r2SCAN gives trigonal HgSnTeO6 in P-31c a lattice contribution to the thermal conductivity along a at room temperature (Boltzmann transport, r2SCAN functional) of 5.26 W/mK, a κ_ph(300 K) parallel to b from the Peierls–Boltzmann equation at the r²SCAN level of 5.26 W/mK, a κ_L along c at room temperature (r2SCAN-BTE) of 3.03 W/mK, a Λ_50 at room temperature (phonon BTE, r2SCAN) of 15.6 nm, an average LTC at room temperature excluding isotope scattering, from r2SCAN Boltzmann transport calculations of 4.56 W/mK and a r2SCAN BTE 4ph share of heat-carrying phonon scattering at room temperature of 9.0 %.